Compound	Symmetry	System	Theory	Remark	Result
PdGeS3	C2/m	interstitial Pd	r²SCAN+rVV10 with HSE06 band edges	further charges may be stable	unpaired electrons (charge +2) 0.00; unpaired electrons (charge +1) 1; unpaired electrons (charge 0) 0.00
B2O3-II	-	B-site Be	r²SCAN with HSE06 band edges	-	unpaired electrons (charge 0) 1; unpaired electrons (charge -1) 0.00
NiAs-type MgTe	-	Mg-site Cu	r²SCAN+rVV10 with HSE06 band edges	further charges may be stable	unpaired electrons (charge 0) 1; unpaired electrons (charge -1) 0.00
Ra2In2O5	Ima2	Mg on In's site, site 4b at 0.25 0.56 0.02	r²SCAN with HSE06 band edges	further charges may be stable	unpaired electrons (charge 0) 1; unpaired electrons (charge -1) 0.00
tetragonal Sr3O(CO4)	I4/mcm	Sr-site Ba, Wyckoff site 4a, x = 0, y = 0, z = 0.25	r²SCAN with HSE06 band edges	further charges may be stable	unpaired electrons (charge 0) 0.00; unpaired electrons (charge -1) 1; unpaired electrons (charge -2) 2
orthorhombic HfO2	Pca2_1	Hf-site Mo	r²SCAN with HSE06 band edges	-	unpaired electrons (charge -4) 0.00
fergusonite LaNbO4	C2/c	interstitial Nb	r²SCAN with HSE06 band edges	-	unpaired electrons (charge -1) 0.00
orthorhombic Mg2InSbN4	Pmn2_1	Mg-site Fe	r²SCAN with HSE06 band edges	further charges may be stable	unpaired electrons (charge +2) 4; unpaired electrons (charge +1) 5
cubic TaRuAs	F-43m	Ru-site vacancy	r²SCAN with HSE06 band edges	-	unpaired electrons (charge +2) 0.00; unpaired electrons (charge +1) 1; unpaired electrons (charge 0) 0.00; unpaired electrons (charge -1) 1; unpaired electrons (charge -2) 0.00; unpaired electrons (charge -4) 0.00
tetragonal CuInSiS4	I-4	In-on-Si antisite defect	r²SCAN with HSE06 band edges	further charges may be stable	unpaired electrons (charge 0) 1; unpaired electrons (charge -1) 0.00
Sr2BN2F	Pnma	F vacancy	r²SCAN with HSE06 band edges	-	unpaired electrons (charge +1) 0.00; unpaired electrons (charge 0) 1; unpaired electrons (charge -1) 0.00
Sr3Sc2O6	I4/mmm	interstitial Sr	r²SCAN with HSE06 band edges	further charges may be stable	unpaired electrons (charge +2) 0.00; unpaired electrons (charge +1) 1
triclinic Ba2YAlSe5	P-1	Al-site Mg	r²SCAN+rVV10 with HSE06 band edges	further charges may be stable	unpaired electrons (charge 0) 1; unpaired electrons (charge -1) 0.00
monoclinic Na4MgTeO6	C2	Mg-on-Na antisite defect, Wyck. 2b, frac. coords. 0 0.16 0.5	r²SCAN with HSE06 band edges	further charges may be stable	unpaired electrons (charge +1) 0.00; unpaired electrons (charge 0) 1
rhombohedral K7BaY2B15O30	R32	Ba-site La	r²SCAN with HSE06 band edges	-	unpaired electrons (charge +1) 0.00; unpaired electrons (charge 0) 1
rhombohedral ZnInAsTe	R3m	As-site O	r²SCAN+rVV10 with HSE06 band edges	-	unpaired electrons (charge +1) 0.00; unpaired electrons (charge 0) 1; unpaired electrons (charge -1) 0.00